First-principles data

| Formula | Symmetry | Case | Theory | Remark | Result |
|---|---|---|---|---|---|
| Fe2CoGa | P4/mmm | neutral N interstitial, 32-atom cell | r²SCAN+rVV10 | - | density of states within about 0.4 eV of the Fermi level 0.571 states/eV per atom; spin polarisation near the Fermi level -38.59 %; net spin moment of the cell 52.77 μB; largest spin moment on one atom 2.798 μB |
| CaRh2 | Fd-3m | neutral N interstitial, calculated in a cell of 24 atoms | DFT (r2SCAN) | - | largest shift of a host atom 0.357 Å |
| BiSO3F | P21/m | - | SevenNet-0 (machine-learned potential) | without LO-TO splitting | top optical phonon 881 cm⁻¹ |
| Zr2Pt2Se7Te | P3m1 | - | rev-vdW-DF2 | - | density of states within about 0.4 eV of the Fermi level 0.295 states/eV per atom |
| YRhBC | P4/nmm | Si substitutional on C, site fraction 1/8 | AM05 | doubtful: it includes the strain energy of another functional's geometry | substitution energy -0.16 eV |
| TaMo3W4B4 | Amm2 | - | r²SCAN+SOC | doubtful: it includes the strain energy of another functional's geometry | energy of mixing from TaWB and MoWB in the P4/mbm structure -2.272 meV/atom |
| Sc4C2SSe | P-6m2 | (11-20) face, 5.2 Å thick | r²SCAN+SOC | - | electron affinity 3.52 eV |
| Ta2NbAl9 | I4/mmm | - | AM05 | - | density of states within about 0.4 eV of the Fermi level 0.185 states/eV per atom |
| Ti2PtPdGa2 | P-6m2 | Ge substitutional on Ga (next to 3 Pd, 2 Pt and 6 Ti), site fraction 1/12 | DFT (r2SCAN) | - | density of states within about 0.4 eV of the Fermi level 0.649 states/eV per atom |
| Fr2Pd3Te4 | Fmmm | (110) face, 8.9 Å thick | PET-MAD-S 1.6 (machine-learned potential) | - | surface energy 0.53 J/m² |
| Ti4MoAl3 | P4/mmm | neutral antisite Al on the Mo sublattice, calculated in a cell of 32 atoms | r²SCAN+D3(BJ)-ATM | - | density of states within about 0.4 eV of the Fermi level 0.776 states/eV per atom |
| KGdPdO3 | C2/m | (100) face, 18.8 Å thick | DFT (PBEsol) | - | mean distance to the nearest neighbour 2.157 Å; distance between the film's outermost nuclei 16.71 Å; shortest distance between two atoms 1.955 Å |
| Ti3Ag2Al | P4/mmm | - | DFT (PBEsol) | - | net moment 0.03 μB per atom |
| YSc2 | P-3m1 | Hf substitutional on Y, site fraction 1/9 | r²SCAN+D3(BJ) | - | substitution energy 0.15 eV |
| SrTiSn3 | P6_3/mmc | (11-20) face, 13.8 Å thick | DFT (r2SCAN) | - | surface energy 0.97 J/m² |
| CaMgPd | - | (100)-oriented film, approx. thickness 14 Å, Cd instead of the outermost Mg | hybrid DFT (HSE06) | - | computed band gap 0.00 eV |